nickel monosilicide (space group #62), freestanding 1.84-nm-thick (010)-oriented thin film, slab of 11 atomic layers, ordered N adlayer (3.5 atoms/nm²) on the top surface
functional: PBEsol on rescaled r2SCAN geometries
N(E<sub>F</sub>) per atom of the conductor: 0.299 states/(eV atom)

cobalt disilicide (space group #225), freestanding 1.13-nm-thick (110)-oriented thin film, thickness of 6 atomic planes
functional: RPBE on rescaled r2SCAN geometries
density of states at the Fermi level: 0.413 states/(eV atom)

Ta (space group Im-3m), randomly placed interstitial N atoms, 12.0 per 100 lattice sites
functional: r2SCAN on PBEsol geometries
density of states at the Fermi level: 0.81 states/(eV atom)

Al2 Lu1 (space group #227), Lu lattice sites left vacant at random, 5.9 defects per 100 lattice sites, i.e. 18% of the Lu sublattice
functional: LDA on PBEsol geometries
density of states at the Fermi level: 0.51 states/(eV atom)

titanium disilicide (space group #63), Si lattice sites left vacant at random, 12.1 defects per 100 lattice sites, i.e. 18% of the Si sublattice
functional: DFT (PBEsol)
density of states at the Fermi level: 0.57 states/(eV atom)

molybdenum phosphide (space group #187), unsupported nanowire of diameter 0.58 nm with its axis along [2-1-10], made, modeled as a periodic Mo<sub>3</sub>P<sub>3</sub> cell of 6 atoms
functional: r2SCAN meta-GGA
remark: magnetic here, unlike the bulk, perhaps spuriously; functionals differ widely on its moments; its moments gain little, and may vanish with more k-points; another spin state competes
density of states at the Fermi level: 0.569 states/(eV atom)

AuAl2 (space group Fm-3m), randomly placed Au atoms on Al sites, 5.8 per 100 lattice sites, or 9% of the Al sites
functional: LDA on PBEsol geometries
density of states at the Fermi level: 0.32 states/(eV atom)

amorphous Co<sub>35</sub>Al<sub>65</sub> (a-Co<sub>35</sub>Al<sub>65</sub>), from a melt-quench simulation
functional: DFT (PBEsol)
remark: a learned potential made the glass
density of states at the Fermi level: 0.50 states/(eV atom)

titanium monosilicide (space group #62), titanium atoms randomly occupying silicon lattice sites, 12.0 defects per 100 lattice sites, i.e. 24% of the Si sublattice
functional: LDA on PBEsol geometries
remark: run without spin, though such a defect may be magnetic; the lattice partly rebuilt itself on relaxing; a cell changed shape, which a film might not allow
density of states at the Fermi level: 0.82 states/(eV atom)

cobalt monosilicide (space group #198), freestanding 1.24-nm-thick (110)-oriented thin film, 24 atomic planes, top and bottom surfaces Si-terminated, each truncated 0.58 Å outside the adjacent Co/Si plane
functional: PBEsol on rescaled r2SCAN geometries
remark: functionals differ widely on its moments
density of states at the Fermi level: 0.592 states/(eV atom)

copper dialuminide (space group #140), freestanding 1.84-nm-thick (110)-oriented thin film, 17 atomic planes, both surfaces truncated at the Al plane 1.35 Å above the next Al plane, ordered array of 4.9 O adatoms per nm² on the upper surface
functional: r2SCAN meta-GGA
N(E<sub>F</sub>) per atom of the conductor: 0.318 states/(eV atom)

rhodium metal (space group #225), freestanding 1.14-nm-thick (100)-oriented thin film, slab of 6 atomic layers, ordered F adlayer (6.9 atoms/nm²) on the top surface
functional: PBEsol on rescaled r2SCAN geometries
N(E<sub>F</sub>) per atom of the conductor: 1.28 states/(eV atom)